Calculated properties

Sb2ScAlO6 in R3m, No. 160 was studied in RPA@r2SCAN, where its mixing energy relative to SbAlO3 and SbScO3 in the R3m structure equals 8.277 meV/atom.